Computed values

CaPt₄Sn₁₂ [Im3̄, #204] was studied in r²SCAN, where its atomic volume equals 25.0 Å^3/atom.
LiMg4Pd4GeSb3 [Pmm2] was studied in r2SCAN+rVV10, where its atomic volume equals 18.8 Å^3/atom.
SrCu₁₀O₆ [C222, #21] was studied in r2SCAN+U, where its atomic volume equals 14.1 Å^3/atom.
Within r²SCAN, SrAgAl₄Si₂ [R3̄m, #166] is found to have an atomic volume of 21.0 Å^3/atom.
Within r2SCAN+rVV10, LaAgSe₂ [P4̄2₁m, #113] is found to have an atomic volume of 27.5 Å^3/atom.
SrBrF₅ [P1̄, #2] was studied in PBE0, where its atomic volume equals 18.8 Å^3/atom.
KCu₂Te₂ [I4/mmm, #139] was studied in r²SCAN, where its atomic volume equals 25.8 Å^3/atom.
Within r²SCAN, Hf₂Co₇ [Fmmm, #69] is found to have an atomic volume of 12.8 Å^3/atom.